Simulation summary

lanthanum- and germanium-doped Pca2_1 ZrO2 with the two dopants on 6.25% and 3.12% of the cation sites respectively and 1.56% of the O sites vacant for charge compensation (stress-free, one Zr29La2GeO63 SQS, monodomain, 1 = long axis, 3 = polarization direction with fluorite as the nonpolar reference) was studied in HSE06 hybrid DFT (remark: not checked against measurements; the polar phase is strongly distorted; uncertain, as one strain is very soft), where its piezoelectric constant d33 equals -2.1 pm/V, its piezoelectric constant d31 equals -3.2 pm/V, its piezoelectric constant d32 equals -4.3 pm/V, its piezoelectric constant d15 equals 19.4 pm/V and its piezoelectric constant d24 equals 12.7 pm/V.
Within r2SCAN meta-GGA, Ge-doped wurtzite AlN with Ge on 12.5% of cation sites and charge-compensating vacancies on 4.17% of cation sites (unstressed single-domain crystal, disorder represented by a single Al40Ge6N48 quasirandom cell) (remark: the same calculation in r2SCAN+rVV10 missed its lab check) is found to have a piezoelectric constant d33 of 5.0 pm/V, a piezoelectric constant d31 of -2.0 pm/V, a piezoelectric constant d15 of -2.8 pm/V and a piezoelectric constant d33,f of a clamped film (along c) of 3.96 pm/V.